{"formula": "AlZn3", "sg": "Cmmm", "xc": "DFT (PBEsol)", "volume per atom [Å^3/atom]": 14.7}
{"formula": "CdGe2P4Sn", "sg": "I-4", "xc": "DFT (PBEsol)", "volume per atom [Å^3/atom]": 22.5}
{"formula": "LiNbO3-type O3SnZn", "xc": "DFT (PBEsol)", "volume per atom [Å^3/atom]": 11.3}
{"formula": "CoMn2Zn", "sg": "P4mm", "case": "at 2.5 GPa", "xc": "HSE12s", "remark": "doubtful", "volume per atom [Å^3/atom]": 15.7}
{"formula": "CaCrMnP2", "sg": "I-4m2", "case": "+3% biaxial strain in the (100) plane", "xc": "r2SCAN meta-GGA", "remark": "doubtful", "volume per atom [Å^3/atom]": 17.3}
{"formula": "SiW", "sg": "P4/nmm", "xc": "HSE06 hybrid DFT", "volume per atom [Å^3/atom]": 13.9}
{"formula": "CsRbH2I4", "sg": "I422", "xc": "PET-MAD-S 1.6 (machine-learned potential)", "volume per atom [Å^3/atom]": 40.1}
{"formula": "LaO2Y", "sg": "R-3m", "case": "at 1.5 GPa", "xc": "HSE06 hybrid DFT", "volume per atom [Å^3/atom]": 20.5}